Calculated properties

DD-RSH-CAM run on HgGa2S2Se2 [C2], under 2 GPa finished: calculated lowest direct bandgap = 2.588 eV
B1WC run on BeCdGe2As4 [I-4] finished: calculated lowest direct bandgap = 1.108 eV
HSEsol run on intermetallic NaLaAuBi [F-43m] finished: calculated lowest direct bandgap = 0.564 eV
HSE06 run on ordered Ga0.5Al0.5P0.25As0.75 [P3m1] finished: calculated lowest direct bandgap = 1.917 eV
HSE06+D3(BJ) run on AsSeF [P21/m] finished: calculated lowest direct bandgap = 2.275 eV, directionally averaged hole effective mass (harmonic mean) = 0.486 m₀, arithmetic mean of the Voigt and Reuss shear moduli = 14.33 GPa, Hill Young's modulus EH = 35.00 GPa, VRH Poisson's ratio = 0.222
evGW0@r²SCAN run on ordered CuIn0.5Ga0.5S2 [I-4], in the unit cell of Cu2InGaSe4 finished: calculated lowest direct bandgap = 2.704 eV
HSE06 run on ordered YAl0.5Ga0.5WO6 [P-3] finished: calculated lowest direct bandgap = 4.907 eV
DD-RSH-CAM run on ordered MgSe0.5Te0.5 [R-3m], uniaxial strain ε = +0.5% along [1-100] finished: calculated lowest direct bandgap = 2.092 eV
DD-RSH-CAM run on rhombohedral BiAlO3 [R3c] finished: calculated lowest direct bandgap = 4.896 eV
B3LYP run on Li3F2Cl [P-3m1] finished: calculated lowest direct bandgap = 6.405 eV
HSE06 run on ordered In0.25Al0.75N [P3m1], +2.4% biaxial (0001) strain at constant perpendicular cell length finished: calculated lowest direct bandgap = 2.590 eV
DD-RSH-CAM run on barium silver arsenide Ba2AgAs [R-3m], in the unit cell of Ba2AgP finished: calculated lowest direct bandgap = 1.151 eV
PBEsol0 run on ordered Mg0.8Cd0.2S [I-4m2] finished: calculated lowest direct bandgap = 4.311 eV
WC run on ferroelectric LiTaO3 [R3c], +1.6% biaxial strain in the (10-10) plane finished: calculated lowest direct bandgap = 3.762 eV; vs experiment: unstrained LiTaO3 (R3c): smallest direct gap = 4.9 eV (298 K)
LDA run on Rb3BAs2 [C2/c], under 4.5 GPa finished: calculated lowest direct bandgap = 1.615 eV
HSE06 run on GaNbO4 [P21212], on the lattice of AlNbO4 finished: calculated lowest direct bandgap = 3.881 eV
HSE06 run on MgPb2Ge2S5 [R3m] finished: calculated lowest direct bandgap = 0.928 eV, directionally averaged hole effective mass (harmonic mean) = 0.188 m₀
r2SCAN run on ordered K0.5Rb0.5LiS [P4mm] finished: calculated lowest direct bandgap = 3.595 eV
HSE06 run on CdSiP2 [I-42d], +3.6% uniaxial strain along [110], other dimensions held finished: calculated lowest direct bandgap = 1.921 eV; vs experiment: unstrained CdSiP2 (chalcopyrite, I-42d): smallest direct gap = 2.75 eV (300 K, electroreflectance)
HSE06 run on magnesium cadmium zinc sulfide MgCdZnS3 [P1] finished: calculated lowest direct bandgap = 3.291 eV
vdW-DF3-opt2 run on ordered BaZr0.5Hf0.5O3 [P4/mmm] finished: calculated lowest direct bandgap = 3.525 eV
HISS run on magnesium scandium gallium oxide MgScGaO4 [Imma] finished: calculated lowest direct bandgap = 5.807 eV
WC run on ordered Sn0.125Si0.875 [Pmm2] finished: calculated lowest direct bandgap = 0.350 eV
SOGGA11-X run on Ruddlesden-Popper Ba2SnO4 finished: calculated lowest direct bandgap = 6.840 eV
evGW@r²SCAN run on lithium lanthanum niobium oxide LiLa2NbO6 [R3] finished: calculated lowest direct bandgap = 6.439 eV
LDA run on ferroelectric LiNbO3, +1% biaxial strain parallel to (0001) finished: calculated lowest direct bandgap = 3.558 eV; vs experiment: unstrained LiNbO3 (R3c): smallest direct gap = 3.8 eV (single crystal, optical absorption)
MGGAC run on cesium lead chloride CsPbCl3 [Pm-3m], in the unit cell of CsYbCl3 finished: calculated lowest direct bandgap = 1.318 eV
PBEsol+D3 run on LiLa2CuO2S2 [P-4m2], +1.6% biaxial strain parallel to (100) finished: calculated lowest direct bandgap = 2.035 eV
HSE06 run on Cd2PbSTe2 [P3m1], in the unit cell of Cd2HgSTe2 finished: calculated lowest direct bandgap = 1.650 eV
TPSS run on ScSbO4 [P2/c] finished: calculated lowest direct bandgap = 3.176 eV
r²SCANh run on strontium lead hafnium oxide SrPbHf2O6 [Imm2] finished: calculated lowest direct bandgap = 4.865 eV
HSE06 run on B2Al2P3As [P3m1] finished: calculated lowest direct bandgap = 1.904 eV